Simulation summary

YBi2O4Br in P4/mmm, no. 123 (T = 300 K) was studied in r²SCAN, where its median speed (heat carriers along the worst direction) equals 1.6 km/s and its median lifetime (heat carriers along the worst direction) equals 40 ps.
Free holes in ordered AgSn0.5Si0.5Te2 in Fmm2, no. 42 was studied in r2SCAN with spin–orbit coupling (remark: The undoped crystal's own electrons and holes change the coefficient by 10 μV/K or more up to 10¹⁸ per cm³ at 600 K and up to 10¹⁹ at 900 K, and the second set's often at heavier doping and lower temperature too. Those values, of which some even have their sign reversed, hang on the gap, and on giving electrons and holes the same relaxation time. r2SCAN usually makes a gap too narrow. HSE06 gives these bands a gap of 0.70 eV), where its Seebeck coefficient at 600 K (doping 1e+18 per cm³) equals 358 μV/K, its Seebeck coefficient at 600 K (doping 1e+19 per cm³) equals 417 μV/K, its Seebeck coefficient at 600 K (doping 1e+20 per cm³) equals 234 μV/K and its Seebeck coefficient at 600 K (doping 1e+21 per cm³) equals 90 μV/K.
ordered AgTe0.5SeS0.5 in Cc, no. 9 was studied in r2SCAN and r2SCAN+rVV10 (remark: signs depend on the cell's orientation), where its Pockels coefficient (r51) equals -5.73 pm/V, its Pockels coefficient (r21) equals 2.48 pm/V, its Pockels coefficient (r11) equals 2.28 pm/V and its Pockels coefficient (r62) equals -2.27 pm/V.
Within r2SCAN with spin–orbit coupling, electrons in the conduction band of YBiO3 in R3c, no. 161 is found to have a highest power factor over relaxation time (300 K) of 11 ×10¹⁰ W/(m K² s), a highest power factor over relaxation time (600 K) of 24 ×10¹⁰ W/(m K² s) and a highest power factor over relaxation time (900 K) of 32 ×10¹⁰ W/(m K² s).